According to r²SCAN ΔSCF on r²SCAN+rVV10 geometries, a C atom (bonded to 3 H and Al; one of 3 alike) of intact adsorbed AlMe3 on CH3-functionalized a-SiO2 with 4.1 Si-CH3 sites per nm² (coverage 0.69 per nm²) (remark: not checked against measurements; one small patch, and a learned potential made the glass; at best metastable, as a reacted form is lower) has a chemical shift of the carbon 1s binding energy relative to carbon bound to 3 H and Al in vapour-phase trimethylaluminium of -1.84 eV, an initial-state C 1s CLS (ref.: C bonded to 3 H and Al in gas-phase TMA, AlMe3) of -1.07 eV and a final-state (screening) part of the C 1s shift (relative to C bonded to 3 H and Al in gaseous AlMe3) of -0.77 eV.